r2SCAN with HSE06 band edges run on Mg3Si6P8 in P4332, No. 212, phosphorus-site vacancy (VP), at (0.11, 0.14, 0.38) on a 24e lattice site (remark: further charges may be stable) finished: transition level ε(+1/0) measured from the VBM = 1.26 eV, transition level ε(+1/0) measured down from the CBM = 1.43 eV, transition level ε(0/-1) measured from the VBM = 1.53 eV, transition level ε(0/-1) measured down from the CBM = 1.15 eV
r2SCAN with HSE06 band edges run on CuNbS3 in Pnma, Mg on Cu's site finished: transition level ε(+1/0) measured from the VBM = 0.96 eV, transition level ε(+1/0) measured down from the CBM = 0.06 eV
r2SCAN with HSE06 band edges run on Sr4Ta2O9 in P63/m, No. 176, substitutional vanadium impurity at the tantalum site (remark: further charges may be stable) finished: transition level ε(-2/-4) measured from the VBM = 5.16 eV, transition level ε(-2/-4) measured down from the CBM = 0.73 eV
HSE06 run on YPtSb in F-43m, Sn on Sb's site finished: transition level ε(0/-1) measured from the VBM = 0.01 eV, transition level ε(0/-1) measured down from the CBM = 0.78 eV
r2SCAN+rVV10 with HSE06 band edges run on ordered MgTe0.25Se0.75 in R3m, No. 160, tellurium-site vacancy (VTe) finished: transition level ε(+2/+1) measured from the VBM = 0.79 eV, transition level ε(+2/+1) measured down from the CBM = 1.66 eV, transition level ε(+1/0) measured from the VBM = 0.86 eV, transition level ε(+1/0) measured down from the CBM = 1.59 eV
r2SCAN+rVV10 with HSE06 band edges run on ordered AgInTe1.5S0.5 in C2, No. 5, tellurium-site vacancy (VTe), Wyck. 2a, frac. coords. 0 0.73 0 (remark: further charges may be stable) finished: transition level ε(+2/0) measured from the VBM = 0.16 eV, transition level ε(+2/0) measured down from the CBM = 0.90 eV, transition level ε(0/-2) measured from the VBM = 1.01 eV, transition level ε(0/-2) measured down from the CBM = 0.06 eV
r2SCAN with HSE06 band edges run on copper vanadium selenide in P-43m, No. 215, substitutional arsenic impurity at the selenium site (As_Se) (remark: further charges may be stable) finished: transition level ε(0/-1) measured from the VBM = 0.31 eV, transition level ε(0/-1) measured down from the CBM = 1.42 eV
r2SCAN run on gallium nitride, complex of a substitutional iron impurity at the gallium site and a substitutional lithium impurity at the gallium site (FeGa–LiGa) finished: transition level ε(+1/0) measured from the VBM = 0.14 eV, transition level ε(0/-1) measured from the VBM = 0.41 eV, transition level ε(-1/-2) measured from the VBM = 1.19 eV
DD-RSH-CAM run on Cu3PSe2S2 in Pmn21, No. 31, copper interstitial (Cu_i) finished: transition level ε(+1/-1) measured from the VBM = 1.34 eV, transition level ε(+1/-1) measured down from the CBM = 0.42 eV
r2SCAN run on zinc-blende GaAs in F-43m, Cu on Ga's site finished: transition level ε(0/-1) measured from the VBM = 0.16 eV, transition level ε(-1/-2) measured from the VBM = 0.42 eV; vs experiment: GaAs (F-43m): defect level above the valence band 0.15 eV (for Cu, acceptor, Cu_A level), defect level above the valence band 0.45 eV (for Cu, second acceptor level, Ga site)
HSE06 run on stannite copper zinc silicon sulfide in I-42m, No. 121, silicon on the zinc site (SiZn) finished: transition level ε(+2/+1) measured from the VBM = 0.85 eV, transition level ε(+2/+1) measured down from the CBM = 1.70 eV, transition level ε(+1/0) measured from the VBM = 1.05 eV, transition level ε(+1/0) measured down from the CBM = 1.50 eV, transition level ε(0/-1) measured from the VBM = 2.29 eV, transition level ε(0/-1) measured down from the CBM = 0.26 eV
r2SCAN with HSE06 band edges run on Sr6Y2Ga4O15 in C2, No. 5, substitutional manganese impurity at the gallium site (MnGa), crystallographic site 4c, frac. coords. [0.01, 0.51, 0.23] (remark: further charges may be stable) finished: transition level ε(-1/-3) measured from the VBM = 4.56 eV, transition level ε(-1/-3) measured down from the CBM = 0.68 eV, transition level ε(-3/-4) measured from the VBM = 5.19 eV, transition level ε(-3/-4) measured down from the CBM = 0.05 eV
r2SCAN+rVV10 with HSE06 band edges run on Ba4TiSb4 in P42/nmc, Ba vacancy finished: transition level ε(+2/0) measured from the VBM = 0.09 eV, transition level ε(+2/0) measured down from the CBM = 1.00 eV, transition level ε(-1/-2) measured from the VBM = 0.37 eV, transition level ε(-1/-2) measured down from the CBM = 0.72 eV
HSE06 run on wurtsalt ZnZrN2 in P3m1, interstitial N (remark: further charges may be stable) finished: transition level ε(-1/-3) measured from the VBM = 3.14 eV, transition level ε(-1/-3) measured down from the CBM = 0.07 eV
r2SCAN with HSE06 band edges run on ZnGeAsP in Cc, No. 9, substitutional aluminum impurity at the zinc site (AlZn) finished: transition level ε(+1/0) measured from the VBM = 1.59 eV, transition level ε(+1/0) measured down from the CBM = 0.02 eV
HSE06 run on ordered Hf0.5Zr0.5O2 in Pc, No. 7, complex of a zirconium-site vacancy and interstitial hydrogen (V_Zr–H_i), compositionally ordered alloy finished: transition level ε(-1/-3) measured from the VBM = 1.68 eV, transition level ε(-1/-3) measured down from the CBM = 3.90 eV